Calculated properties

[rev-vdW-DF2] adsorbed NH2NH on Ir(211) (cyclopentadienyl precoverage 1.6 nm⁻²), 1.82 nm² surface supercell: closest N(ads)–Ir(surf) contact = 2.00 Å, N–H bond length in the adsorbate = 1.03 Å, N–N bond distance in the adsorbate = 1.45 Å